Computed values

h-BN, N-site vacancy next to Mg at the B position, at the measured lattice, charge -1, spin 1/2, about Cs symmetry, nucleus: N with 3 B at 1.44 to 1.45 Å, 3.28 Å from the atom with the most spin, mean of 2 alike
functional: r2SCAN on HSE06 geometries
remark: in a test radical the isotropic part was over 25% off the all-electron value
isotropic ¹⁴N hyperfine coupling a: 1.99 MHz
axial ¹⁴N hyperfine coupling b (A∥ = a + 2b): 0.48 MHz

substitutional Mn on the Zn site at the 180° domain wall lying in the (21-30) plane of wurtzite ZnO, an IDB* broken by a kink at every 2.5 cells, which steps forward by shifting these kinks along, carrying one defect of charge 0 on every 89 Å² of wall
functional: HSE06 on r2SCAN+rVV10 geometries
remark: not checked against measurements
binding energy to the wall (positive if they attract): 0.007 eV
size of its energy difference between the two domains: 0.001 eV

a-In-Ga-O (cation ratio In:Ga = 3:1), O atom (bonded to 2 In and 1 Ga at 1.97 to 2.17 Å), undefected host, quenched structure no. 7
functional: r2SCAN with semicore states
remark: such values missed their lab check; a learned potential made the glass
quadrupole coupling C_Q of ¹⁷O: 4.62 MHz

reaction Rh(acac)(cod)* + O* → Rh(cyclo[CH2CH2CHCHCH2CHCHCH])(acac)* + OH* on Rh(111) precovered with 7.6 O per nm², 1.57 nm² cell, acac: acetylacetonate, cod: 1,5-cyclooctadiene
functional: harmonic transition-state theory on r2SCAN+rVV10//rev-vdW-DF2
remark: the same calculation in rev-vdW-DF2 missed its lab check on clean surfaces' barriers; the layer rearranges into a higher form than its reference, and a lower one may exist; the layer has a lower arrangement that the search missed; the search may have missed a lower arrangement of the layer; the slab's lower magnetic state isn't used; may be too fast, as any rise to the separated fragments isn't counted
log10 of the forward rate constant in s⁻¹ (200 °C, per site at unit coverages): -7.1
log10 of the forward rate constant in s⁻¹ (300 °C, per site at unit coverages): -3.8
log10 of the forward rate constant in s⁻¹ (400 °C, per site at unit coverages): -1.4

Cu2Al3 (P-3m1, No. 164), isolated 0.41 nm thick (11-20) slab, at 300 K, for charge transport in the [1-100] direction in a slab of 2 atomic planes
functional: RPBE on rescaled r2SCAN geometries
remark: not checked against measurements
ballistic conductance per width: 4.01 G₀/nm
ballistic conductance per cross-sectional area: 0.744 ×10¹⁵ S/m²
ratio to the bulk's ballistic conductance per area: 1.20
ratio to the bulk's conductivity (at the same constant relaxation time): 1.03

the gas-phase dissociation W(CO)3(NH3) → W(CO)2(NH3) + CO
functional: CCSD(T)//ωB97X-D3(BJ)
remark: not checked against measurements
bond dissociation energy at 0 K: 2.89 eV

TaSi2 (P6222, No. 180), Ta-site vacancy next to interstitial B, in a hole beside the vacant site
functional: LAK + defect scattering theory
remark: not checked against measurements
residual resistivity in the dilute limit (averaged over directions): 74.3 μΩ cm per at.%

clean (-111) surface of monoclinic HfO2, one impact of a neutral 25 eV F atom, normal incidence, impact parameters 0.80 Å to O (1.2 Å deep) and 1.59 Å to Hf (1.2 Å deep), slab at 0 K, depth measured from the topmost host atom, positive inward
functional: r2SCAN molecular dynamics
remark: one trajectory, not a mean
distance from the projectile to its nearest atom (at 22.1 fs): 1.34 Å
distance from the projectile to its nearest atom (at 29.5 fs): 1.83 Å
distance from the projectile to its nearest atom (at 52 fs): 2.28 Å
distance from the projectile to its nearest atom (at 120.3 fs): 1.87 Å
distance from the projectile to its nearest atom (at 194.5 fs): 2.10 Å
distance from the projectile to its nearest atom (at 276.8 fs): 2.13 Å

the reaction SiICH3* → SiCH3* + I* on Si-terminated ZrSi2(021) (axes c < a < b)
functional: rev-vdW-DF2
remark: this method missed its lab check
activation barrier from the adsorbed reactant: 0.10 eV

α-cristobalite SiO2(101) with 4.9 single silanols per nm², band of the Si-O stretch of OH bonded to Si (mixed with the bend of OH bonded to Si; motion of the slab's own bonds; the lower in wavenumber of 2 such; 2 modes per cell) at the reacting site after the step Ru(chd)(CO)3 → Ru(chd)(CO)2* + CO (chd = 1,3-cyclohexadiene), 1.6 nm² cell
functional: rev-vdW-DF2
remark: not checked against measurements; the product may have lower forms
infrared intensity (per cell, field normal to the surface): 120 km/mol

cubic Y2O3, N at the O position next to Ge at the Y position, charge +1, spin 1/2, on the Y site with 6 O at a mean 2.28 Å, about C1 symmetry, nucleus: N with 1 Ge at 1.86 Å and 3 Y at 2.54 to 2.64 Å, part of the defect and with the most spin
functional: DD-PBE0 on HSE06 geometries
remark: the sign means little, as η is near 1
quadrupole coupling eQVzz/h of ¹⁴N: -4.96 MHz

amorphous phase of GeSe2, reaction Ge-Se + HF → Ge-F + H-Se of one molecule with one Ge-Se bond, attack on the Ge of an GeSe2 unit at one 2.56 Å bond chosen for a low saddle point, leaving Se shared by 2 Ge with a bridging angle of 111°
functional: r2SCAN on r2SCAN+rVV10 geometries
remark: barely checked against measurements; a learned potential made the glass; other bonds change too; probably about 0.2 eV too low, to judge by coupled cluster on molecules
transition-state energy (relative to the free gas and the empty glass): 0.49 eV
activation barrier (from the molecule's lowest state beside the bond): 0.50 eV

m-ZrO2, Ta at the Zr position next to N at the O position, charge +1, spin 1/2, on the O site with 3 Zr at a mean 2.09 Å, about C1 symmetry, nucleus: O with 1 Ta at 2.20 Å and 3 Zr at 2.20 to 2.30 Å, 2.84 Å from the atom with the most spin
functional: hybrid DFT (HSE06)
remark: this charge is never the stable one
isotropic ¹⁷O hyperfine coupling a: -8.59 MHz
axial ¹⁷O hyperfine coupling b (A∥ = a + 2b): -3.83 MHz
quadrupole coupling eQVzz/h of ¹⁷O: -1.79 MHz
field-gradient asymmetry η: 0.53
net spin on the atom (in its Voronoi cell): 0.022 electrons
net s spin on the atom (in its PAW sphere): 0.001 electrons

bare TiN(100), F atom (in F5W; bonded to W, and to Ti of the surface; one of 4 alike) of the adsorbed product of the step WF6 → WF5* + F*, coverage 0.86 per nm²
functional: RPBE ΔSCF on r2SCAN+rVV10 geometries
remark: its lab check passed, but had no case like this; the program warned about the relaxation's electronic state; the product may have lower forms
core-level F 1s binding energy (from the Fermi level, calibrated to one measured line): 685.04 eV

the gas-phase dissociative ionization e⁻ + Pt(CO)2(py) → Pt(CO)(py) + CO⁺ + 2 e⁻, py: pyridine
functional: r2SCAN-D4//ωB97X-D3(BJ)
remark: not checked against measurements
thermochemical threshold energy at 0 K: 14.73 eV

individual iron adatom on the surface of monolayer 1T-HfS2
functional: transition-state theory on HSE06//r2SCAN+rVV10 with r2SCAN+rVV10's prefactor
remark: the same calculation in r2SCAN+rVV10 missed its lab check on barriers; the program warned about an electronic state; may depend on the cell and k-mesh; assumes that the spin changes freely along the path
rate per path of hopping in the easiest direction (25 °C): 0.42 s⁻¹
rate per path of hopping in the easiest direction (100 °C): 190 s⁻¹
rate per path of hopping in the easiest direction (250 °C): 190000 s⁻¹
rate per path of hopping in the easiest direction (400 °C): 8.9e+06 s⁻¹

amorphous InGaZnO_x (In/Ga/Zn molar ratio 2/1/2), Zn atom (bonded to 4 O; 2.39 Å from the defect) at interstitial H (charge +1; as a hydroxyl; nearest metals Zn at 2.4 Å, Zn at 2.4 Å, In at 2.5 Å, In at 2.6 Å and Ga at 2.7 Å)
functional: DFT (r2SCAN)
remark: not checked against measurements; a learned potential made the glass; without the cell's charged background, about 0.2 eV higher per unit of positive charge; with the core hole its sign may differ
initial-state Zn 1s binding-energy shift (relative to its element's mean in the defect-free film): 0.32 eV
initial-state Zn 1s binding-energy shift (relative to the same atom without the defect): 0.34 eV

AlH3(N(CH3)3) adsorbed on Al/Rh-terminated RhAl(110) precovered with 3.0 PF3 per nm², A = 1.01 nm²
functional: rev-vdW-DF2
remark: this method missed its lab check on clean surfaces
adsorption energy (negative if bound): -3.03 eV

clean (001) surface of silicon with 2×1 periodicity, reaction SiH2Cl2(g) → SiHCl2* + H* (dissociative adsorption) at the two atoms of one dimer (bare Si and bare Si), surface supercell of 2.36 nm²
functional: transition-state theory on r2SCAN+rVV10
remark: this method missed its lab check on barriers
log10 of the rate constant of crossing the barrier in s⁻¹ (from the adsorbed state, 800 °C): 10.7
log10 of the rate constant of crossing the barrier in s⁻¹ (from the adsorbed state, 1000 °C): 10.8

SiH2I2 adsorbate on the CoSi(100) slab with mixed Co–Si termination and a pre-existing adlayer of 3.4 CH2CHCH2 units per nm², A = 1.17 nm²
functional: r2SCAN+rVV10//rev-vdW-DF2
remark: the same calculation in rev-vdW-DF2 missed its lab check on clean surfaces; the layer rearranges into a higher form than its reference, and a lower one may exist; it may split as it lands; an adsorbate has partly split; an adsorbed state may be short-lived; the slab's lower magnetic state isn't used
change in adsorption energy from the clean surface (positive if weaker): 0.91 eV

transition state of the gas-phase protolysis MoH2Cp2 + H2O2 → MoH(OOH)Cp2 + H2, singlet pathway
functional: ωB97X-D3(BJ)
Mo-H distance (breaking bond): 2.36 Å
Mo-H Mayer bond order (breaking bond): 0.32
H-O distance (breaking bond): 1.43 Å
H-O Mayer bond order (breaking bond): 0.19
Mo-O distance (forming bond): 2.66 Å
Mo-O Mayer bond order (forming bond): 0.33

the reaction Ti(N(CH3)2)Cl* → TiCl* + N(CH3)2* on Si/Ti-terminated C54-TiSi2(131) (axes a < b < c)
functional: harmonic transition-state theory on optB88-vdW//rev-vdW-DF2
remark: the same calculation in rev-vdW-DF2 missed its lab check on barriers; the saddle has no imaginary mode on a rigid slab
log10 of the forward rate constant in s⁻¹ (200 °C): -1.5
log10 of the forward rate constant in s⁻¹ (300 °C): 1.0
log10 of the forward rate constant in s⁻¹ (400 °C): 2.8
log10 of the backward rate constant in s⁻¹ (300 °C, per site at unit coverages): 9.4

hexagonal ZnO (P63mc) in which Mn substitutes for 1.39% of the Zn (dopant concentration 5.9×10²⁰ cm⁻³), neutral dopants arranged periodically, fixed undoped r2SCAN cell, without spin-orbit interaction
functional: TASK on r2SCAN geometries
remark: not checked against measurements
shift on doping of the lowest level into which the valence band edge splits (majority spin): -0.042 eV
spectral weight of the lowest level into which the valence band edge splits (majority spin): 81 %
shift on doping of the second-lowest level into which the valence band edge splits (majority spin): 0.619 eV
spectral weight of the second-lowest level into which the valence band edge splits (majority spin): 13 %

interstitial O in amorphous In-Ga-Zn oxide (In:Ga:Zn = 3:2:1), charge -2, as an oxide ion, with O bonded to Ga at 1.87 Å, Ga at 1.99 Å, In at 2.19 Å
functional: DFT (r2SCAN)
remark: a learned potential made the glass
highest harmonic wavenumber of the defect's atoms, with the host held: 587 cm-1
Bader charge of that O: -1.32 e